DFT results

| compound | space group | theory | result |
|---|---|---|---|
| CrSeI | Cmcm | r2SCAN+rVV10 | IE (monolayer) 5.88 eV; χ (monolayer) 5.33 eV; M_tot (monolayer) 3 μB per formula unit; layer thickness d (between outermost atomic centres) 6.05 Å; relaxation strain of the exfoliated layer 0.0 %; interlayer distance in the bulk crystal 9.39 Å |
| CdI | P-3m1 | r2SCAN+rVV10 | IE (monolayer) 6.07 eV; χ (monolayer) 3.30 eV; layer thickness d (between outermost atomic centres) 5.96 Å; relaxation strain of the exfoliated layer 0.0 %; interlayer distance in the bulk crystal 9.43 Å; minimum interlayer atom–atom distance 4.25 Å |
| Bi₃B₅O₁₂ | Pnma | r2SCAN+rVV10 | IE (monolayer) 8.26 eV; χ (monolayer) 4.12 eV; layer thickness d (between outermost atomic centres) 9.93 Å; interlayer distance in the bulk crystal 9.22 Å; minimum interlayer atom–atom distance 2.75 Å |
| CaSb₂O₄ | C2/m | r2SCAN+rVV10 | IE (monolayer) 5.33 eV; χ (monolayer) 1.89 eV; layer thickness d (between outermost atomic centres) 6.16 Å; interlayer distance in the bulk crystal 9.42 Å; minimum interlayer atom–atom distance 3.60 Å |
| FeSn₂(CN)₆ | P-3 | r2SCAN+rVV10 | IE (monolayer) 5.72 eV; χ (monolayer) 1.54 eV; layer thickness d (between outermost atomic centres) 5.98 Å; relaxation strain of the exfoliated layer 2.7 %; interlayer distance in the bulk crystal 5.22 Å; minimum interlayer atom–atom distance 3.07 Å |
| C₁₃H₁₂Br₂N₄OPb | P-1 | r2SCAN+rVV10 | IE (monolayer) 5.53 eV; χ (monolayer) 3.42 eV; layer thickness d (between outermost atomic centres) 10.36 Å; interlayer distance in the bulk crystal 8.17 Å; minimum interlayer atom–atom distance 2.42 Å |